- monoclinic HfO2 [P21/c, #14], substitutional Mn on the Hf site, charge -1, spin 2, about C1 symmetry, nucleus: Mn with 6 O at 1.88 to 2.26 Å, part of the defect and with the most spin: DD-PBE0 on HSE06 geometries (remark: not checked against measurements) nuclear quadrupole coupling constant of ⁵⁵Mn -56.2 MHz
- Si-I, complex of a substitutional B atom and Mn in an interstitial position, charge +1, spin 5/2, about C3v symmetry, nucleus: Mn with 1 B at 2.21 Å and 9 Si at 2.48 to 2.82 Å, part of the defect and with the most spin: r²SCAN on HSE06 geometries (remark: not checked against measurements) nuclear quadrupole coupling constant of ⁵⁵Mn -20.5 MHz
- monoclinic GaInO4Zn [P2/m, #10], substitutional Mn on the Ga site, Ga and Zn ordered in rows, charge +2, spin 1, about Cs symmetry, nucleus: Mn with 5 O at 1.67 to 2.09 Å, part of the defect and with the most spin: r²SCAN on HSE06 geometries (remark: not checked against measurements) nuclear quadrupole coupling constant of ⁵⁵Mn -42.0 MHz
- beta-N4Si3, substitutional Mn on the Si site, charge -2, spin 5/2, about Cs symmetry, nucleus: Mn with 4 N at 1.97 to 1.99 Å, part of the defect and with the most spin: HSE06 (remark: not checked against measurements) nuclear quadrupole coupling constant of ⁵⁵Mn 13.2 MHz, asymmetry of the EFG tensor 0.41
- bixbyite In2O3, substitutional Mn on the In site, charge +1, spin 3/2, on the In site with 6 O at a mean 2.18 Å, about S6 symmetry, nucleus: Mn with 6 O at 1.96 Å, part of the defect and with the most spin: DD-PBE0 on HSE06 geometries (remark: not checked against measurements) nuclear quadrupole coupling constant of ⁵⁵Mn 10.7 MHz
- wurtzite ZnO [P63mc], Mn on Zn's site, charge +2, spin 3/2, about Cs symmetry, nucleus: Mn with 4 O at 1.77 to 1.82 Å, part of the defect and with the most spin: PBEsol on HSE06 geometries (remark: not checked against measurements) nuclear quadrupole coupling constant of ⁵⁵Mn 68.5 MHz